VMo3S7Se in Cm, #8, -1% axial strain in the [001] direction; r²SCAN+D3(BJ); DOS near EF (about ±0.4 eV) 0.288 states/eV per atom; energy difference ΔE with respect to the unstrained lattice 1.152 meV per atom; uniaxial stress (+ tensile, − compressive) -2.061 GPa
Ag8SbP2 in C2/m; optPBE-vdW; DOS near EF (about ±0.4 eV) 0.245 states/eV per atom